A neutral Al-site vacancy (site 2 of 2) in Sc₁₂ZrAl₃ [P4/mmm] (32-atom supercell, elemental reference states) was studied in PET-OMat-S (machine-learned potential), where its E_form equals 2.96 eV. A neutral Li interstitial in Ta2Pt2Se5Te3 [P3m1] (36-atom cell, from the pure elements) was studied in DFT (r2SCAN) (remark: doubtful: it includes the strain energy of another functional's geometry), where its E_form equals -1.19 eV. Within DFT (r2SCAN), a neutral Hf-site vacancy in FeB-type HfSi (Si-rich case, periodic cell with 32 atoms) is found to have an E_form of 1.95 eV. Within DFT (LDA), a neutral O interstitial in K3TiNb2O9 [P-3m1] (30-atom cell, from the pure elements) (remark: doubtful: it includes the strain energy of another functional's geometry) is found to have an E_form of 0.29 eV. Within PET-OMat-S+D3(BJ) (machine-learned potential), a neutral In-site vacancy (site 1 of 6) in In₃Se₂S [P3m1] (36-atom supercell, elemental reference states) is found to have an E_form of 2.72 eV. A neutral Al-on-Ti antisite in TiW2Al5 [P4/mmm] (32-atom cell, from the pure elements) was studied in MACE-MPA-0 (machine-learned potential), where its E_form equals 0.43 eV. A neutral Sb-on-Ga antisite (site 6 of 6) in Ga3AlN2Sb2 [P1] (32-atom cell, from the pure elements) was studied in DFT (PBEsol), where its E_form equals 1.80 eV. Within optB88-vdW, a neutral Cd-site vacancy (site 1 of 3) in ordered Cd₀.₇₅Zn₀.₂₅S₀.₅Te₀.₅ [Pm] (32-atom supercell, elemental reference states) (remark: doubtful: it includes the strain energy of another functional's geometry) is found to have an E_form of 2.75 eV. A neutral Sb vacancy in CsSnSb [C2/m] (36-atom cell, from the pure elements) was studied in DFT (PBEsol), where its E_form equals 0.66 eV. A neutral Co antisite on the Ga site (9-fold site) in Zr₃Co₂Ga₄ [P6̄] (27-atom supercell, elemental reference states) was studied in DFT (r2SCAN) (remark: doubtful: a missing or small moment may come from starting with too little spin, or none), where its E_form equals 1.25 eV. A neutral Sb-site vacancy in CsRbAgSb [P2₁/m] (32-atom supercell, elemental reference states) was studied in vdW-DF2 (remark: doubtful: it includes the strain energy of another functional's geometry), where its E_form equals 2.51 eV. A neutral Hf vacancy in HfTiN2 [R-3m] (28-atom cell, from the pure elements) was studied in DFT (r2SCAN), where its E_form equals 1.73 eV. Within r2SCAN+D3(BJ), a neutral O interstitial in Ti6IrGe2 [P-62m] (27-atom cell, from the pure elements) is found to have an E_form of -3.83 eV. Within DFT (r2SCAN), a neutral O interstitial in MgPt5Ag2 [C2/m] (32-atom cell, from the pure elements) is found to have an E_form of 0.98 eV. Within DFT (r2SCAN), a neutral Pt vacancy in CaPtP [P-3m1] (54-atom cell, from the pure elements) (remark: doubtful) is found to have an E_form of 1.77 eV. Within DFT (r2SCAN), a neutral Zn-site vacancy (site 2 of 3) in Au₄Zn₃In [P4/mmm] (32-atom supercell, elemental reference states) is found to have an E_form of 0.38 eV.